Calculated properties

- MgZnTe2 [Pmn21]: HSE06 ε_∞ 6.06, optical index n 2.46, birefringence 0.025, normal-incidence reflectance below the band gap 0.178, clamped-ion polarisability 18.4 Å³ per formula unit
- MnNb2S6 [C2/m], T = 600 K: r2SCAN+rVV10 κ_L,a 1.5 W/(m·K), phonon thermal conductivity along b 14 W/(m·K), κ_lat (c axis) 6.2 W/(m·K)
- GeAsP [P21], electrons: r2SCAN with spin–orbit coupling (remark: The undoped crystal's own electrons and holes change the coefficient by 10 μV/K or more up to 10¹⁸ per cm³ at 900 K, and the second set's often at heavier doping and lower temperature too. Those values hang on the gap, and on giving electrons and holes the same relaxation time. r2SCAN usually makes a gap too narrow. HSE06 gives these bands a gap of 1.42 eV) thermopower S with 1e+18 carriers/cm³ at 300 K -441 uV/K, thermopower S with 1e+19 carriers/cm³ at 300 K -251 uV/K, thermopower S with 1e+20 carriers/cm³ at 300 K -96 uV/K, thermopower S with 1e+21 carriers/cm³ at 300 K -33 uV/K
- La4Ti3O12 [R-3], holes: r2SCAN with spin–orbit coupling thermopower S with 1e+18 carriers/cm³ at 600 K 785 uV/K, thermopower S with 1e+19 carriers/cm³ at 600 K 587 uV/K, thermopower S with 1e+20 carriers/cm³ at 600 K 389 uV/K, thermopower S with 1e+21 carriers/cm³ at 600 K 195 uV/K
- Fe6Si2B [P-62m]: PBEsol current-weighted electron mean free path at 300 K 8.5 nm, net majority-spin polarisation of the electric current 86 %
- CaMg14ZnO16 [P4/mmm]: HSE06 ε_∞ 3.11, optical index n 1.76, birefringence 0.009, normal-incidence reflectance below the band gap 0.076, clamped-ion polarisability 30.4 Å³ per formula unit
- MgRh6As4 [P-6m2]: r2SCAN maximum phonon frequency 288 cm^-1, first moment of the normalized phonon density of states 164 cm^-1, θ_D (from mean phonon frequency) 315 K, largest phonon band gap 9 cm^-1, zero-point energy 30.5 meV atom⁻¹, specific heat at constant volume at 298 K 0.275 J/(g K)
- PbSbO2I [Cmcm]: r2SCAN RMS displacement per Cartesian direction of O atoms at 0 K 6.2 pm, RMS displacement per Cartesian direction of O atoms at 300 K 11.0 pm, RMS displacement per Cartesian direction of Sb atoms at 0 K 3.6 pm, RMS displacement per Cartesian direction of Sb atoms at 300 K 9.4 pm, RMS displacement per Cartesian direction of I atoms at 0 K 4.5 pm, RMS displacement per Cartesian direction of I atoms at 300 K 12.4 pm
- GdBi2AuO6 [P2/m], T = 600 K: r2SCAN median free path of the heat carriers 16 nm, median speed of heat-carrying phonons 2.1 km/s, median phonon lifetime (heat-carrying modes) 6.9 ps
- NiCo4VS8 [R3m]: r2SCAN 1D u_rms(Ni) at 298 K 0.071 Å, 1D u_rms(Co) at 298 K 0.066 Å, 1D u_rms(V) at 298 K 0.066 Å, 1D u_rms(S) at 298 K 0.069 Å
- Li2Ni3AsO8 [R-3]: r2SCAN+U 298 K rms displacement ⟨u_c²⟩^(1/2) of lithium atoms 0.097 Å, u_rms,⊥c(Li, 298 K) 0.098 Å, 298 K rms displacement ⟨u_c²⟩^(1/2) of nickel atoms 0.057 Å, u_rms,⊥c(Ni, 298 K) 0.058 Å, 298 K rms displacement ⟨u_c²⟩^(1/2) of arsenic atoms 0.049 Å, u_rms,⊥c(As, 298 K) 0.059 Å
- La2AlN3 [C2/c]: r2SCAN α_e 1.96, polaron binding energy for electrons 119 meV, electron polaron mass 2.0 mₑ, mean longitudinal optical phonon energy 59 meV
- Ca2(PO4)Cl [Pbcm], at 300 K: r2SCAN median free path of the heat carriers 8.9 nm, median speed of heat-carrying phonons 2.8 km/s, median phonon lifetime (heat-carrying modes) 3.1 ps
- LiMoS2 [P-1], holes: HSE06 with spin–orbit coupling thermopower S with 1e+18 carriers/cm³ at 600 K 782 uV/K, thermopower S with 1e+19 carriers/cm³ at 600 K 584 uV/K, thermopower S with 1e+20 carriers/cm³ at 600 K 386 uV/K, thermopower S with 1e+21 carriers/cm³ at 600 K 188 uV/K
- KEuSiS4 [P21], T = 300 K: r2SCAN frequency ω at which the normalized cumulative κ_L reaches 50% 29 cm^-1, frequency ω at which the normalized cumulative κ_L reaches 90% 59 cm^-1
- SiO2 [Cmc21]: r2SCAN powder SHG coefficient 0.08 pm/V, d_max for E(2ω) ∥ E(ω) 0.12 pm/V, Miller's ratio 0.089 pm/V
- SnV4S8 [F-43m]: r2SCAN mean force-constant self-term for Sn 215 N/m, mean force-constant self-term for V 175 N/m, mean force-constant self-term for S 144 N/m
- AgZnGaF6 [P-31c], at 300 K: r2SCAN phonon frequency below which 50% of the heat is carried for a grain size of 100 nm 50 cm^-1, phonon frequency below which 90% of the heat is carried for a grain size of 100 nm 213 cm^-1
- δ-Y2S3: r2SCAN F_vib including zero-point energy at 50 K 36 meV atom⁻¹, F_vib including zero-point energy at 100 K 33 meV atom⁻¹, F_vib including zero-point energy at 200 K 18 meV atom⁻¹, F_vib including zero-point energy at 298 K -9 meV atom⁻¹, F_vib including zero-point energy at 600 K -131 meV atom⁻¹, F_vib including zero-point energy at 1000 K -352 meV atom⁻¹
- Ir2Se3 [R-3c], holes: HSE06 with spin–orbit coupling thermopower S with 1e+18 carriers/cm³ at 600 K 536 uV/K, thermopower S with 1e+19 carriers/cm³ at 600 K 346 uV/K, thermopower S with 1e+20 carriers/cm³ at 600 K 207 uV/K, thermopower S with 1e+21 carriers/cm³ at 600 K 107 uV/K
- As2S5 [C2/c]: r2SCAN with spin–orbit coupling intrinsic carrier density at 900 K 3e+16 per cm³
- ZrSiS [P4/nmm]: r2SCAN with spin–orbit coupling (remark: The undoped crystal's own electrons and holes change the coefficient by 10 μV/K or more up to 10²⁰ per cm³ at 300 K, up to 10²¹ at 600 K and up to 10²¹ at 900 K, and the second set's often at heavier doping and lower temperature too. Those values hang on the overlap, and on giving electrons and holes the same relaxation time. r2SCAN can close a real gap) electrical conductivity per relaxation time σ/τ of the undoped material at 300 K 100 ×10¹⁸ per Ω m s, electrical conductivity per relaxation time σ/τ of the undoped material at 600 K 130 ×10¹⁸ per Ω m s, electrical conductivity per relaxation time σ/τ of the undoped material at 900 K 170 ×10¹⁸ per Ω m s
- Pd(SeO3)2 [P21/c], T = 600 K: r2SCAN intragrain lattice thermal conductivity along a for a grain size of 100 nm 5.9 W/(m·K), lattice thermal conductivity along the b axis within a single 100 nm grain 2.7 W/(m·K), phonon thermal conductivity in the c direction inside one 100 nm grain 4.1 W/(m·K)
- TbMoO4Cl [C2/m], T = 300 K: r2SCAN median free path of the heat carriers 16 nm, median speed of heat-carrying phonons 2.6 km/s, median phonon lifetime (heat-carrying modes) 5.0 ps